Simulation summary

[MS2] Al3InP2Sb2 [C2, monoclinic]: hole eff. mass (directional harmonic avg.) = 0.289 m_e